Calculated properties

hexagonal VNiGa (space group No. 194)
functional: r2SCAN+rVV10
E_f: -0.30 eV/atom

CdSbO2F (space group P21/m)
functional: rev-vdW-DF2
E_f: -1.68 eV/atom

SbGaCl6 (space group R-3)
functional: DFT-PBEsol
E_f: -0.96 eV/atom

trigonal ordered Ge₀.₂₅Sn₀.₇₅S₁.₂₅Te₀.₇₅ (space group No. 156)
functional: rev-vdW-DF2
E_f: -0.24 eV/atom

orthorhombic Ba₄YSbO₈ (space group No. 65)
functional: DFT-PBEsol
E_f: -2.73 eV/atom

NiPtCo6 (space group P4/nmm)
functional: SevenNet-0 (machine-learned potential)
E_f: -0.02 eV/atom

tetragonal Ca₅Au₄Cd (space group No. 123)
functional: rSCAN
remark: doubtful: it includes the strain energy of another functional's geometry
E_f: -0.72 eV/atom

tetragonal Cs₂SeCl₂Br₄ (space group No. 139)
functional: DFT (LDA)
remark: doubtful: it includes the strain energy of another functional's geometry
E_f: -1.30 eV/atom

trigonal La₂SnBr₂ (space group No. 164)
functional: rev-vdW-DF2
E_f: -1.60 eV/atom

rhombohedral ordered Cd₀.₅Zn₀.₅S₀.₂₅Te₀.₇₅ (space group No. 160)
functional: DFT-PBEsol
E_f: -0.39 eV/atom

orthorhombic ordered Ba₀.₅Ca₀.₅Cu₂O₃ (space group No. 25)
functional: DFT-PBEsol
E_f: -1.37 eV/atom

tetragonal Sc₄MoIr₃ (space group No. 139)
functional: PET-OMat-S (machine-learned potential)
E_f: -0.65 eV/atom

monoclinic Ag₂AsPO₆ (space group No. 12)
functional: DFT-HSE06
E_f: -1.28 eV/atom

Ti5Ta (space group Amm2)
functional: DFT-PBEsol
E_f: 0.06 eV/atom

rhombohedral CdAlSbSe (space group No. 160)
functional: DFT-PBEsol
E_f: -0.37 eV/atom

orthorhombic SnH₃Br (space group No. 36)
functional: r2SCAN+D3(BJ)
E_f: -0.11 eV/atom

tetragonal B₂CS (space group No. 122)
functional: MS2
remark: doubtful: it includes the strain energy of another functional's geometry
E_f: -0.26 eV/atom

MgY2Zn2Cd2 (space group P-1), P-1 order with 43% unlike pairs
functional: WC
remark: doubtful: it includes the strain energy of another functional's geometry
E_f: -0.28 eV/atom

BaSr2MgTe4 (space group P2/m)
functional: optB88-vdW
remark: doubtful: it includes the strain energy of another functional's geometry
E_f: -1.54 eV/atom

cubic Ag₄PbBi (space group No. 216)
functional: SevenNet-l3i5 (machine-learned potential)
E_f: 0.04 eV/atom

orthorhombic ordered Sn₀.₇₅Si₀.₂₅ (space group No. 51)
functional: MACE-MPA-0 (machine-learned potential)
E_f: 0.12 eV/atom

monoclinic Pb₃S₂Te (space group No. 15)
functional: PET-OMat-S (machine-learned potential)
E_f: -0.47 eV/atom

orthorhombic MoN (space group No. 62)
functional: WC
remark: doubtful: it includes the strain energy of another functional's geometry
E_f: -0.58 eV/atom
experimental value: MoN (phase not stated): formation enthalpy = -70 kJ/mol

tetragonal Co₄CuAl₅ (space group No. 123)
functional: DFT-HSE06
remark: doubtful: it includes the strain energy of another functional's geometry
E_f: -0.40 eV/atom

rhombohedral Nb₃CrN₄ (space group No. 166)
functional: DFT-PBEsol
remark: doubtful
E_f: -1.04 eV/atom

triclinic Mg₃ZnHg₂S₄Se₂ (space group No. 1)
functional: AM05
remark: doubtful: it includes the strain energy of another functional's geometry
E_f: -0.84 eV/atom

tetragonal Cu₄Ge (space group No. 125)
functional: PBEsol+SOC
remark: doubtful: it relaxed to a cell whose proportions differ from the given one's by over 8%
E_f: 0.14 eV/atom

orthorhombic Ir₅RhCo₁₀ (space group No. 21)
functional: PET-OMat-S (machine-learned potential)
E_f: 0.04 eV/atom

monoclinic In₃AsS₃ (space group No. 8)
functional: DFT (LDA)
remark: doubtful: it includes the strain energy of another functional's geometry
E_f: -0.45 eV/atom

trigonal VSnGe (space group No. 151)
functional: PET-OMat-S (machine-learned potential)
E_f: 0.05 eV/atom

rhombohedral SbGaSeTe₂ (space group No. 160)
functional: MACE-MPA-0 (machine-learned potential)
remark: doubtful: it includes the strain energy of another functional's geometry
E_f: -0.23 eV/atom

rhombohedral Sc₂RuAlO₆ (space group No. 148)
functional: DFT-r2SCAN
E_f: -2.91 eV/atom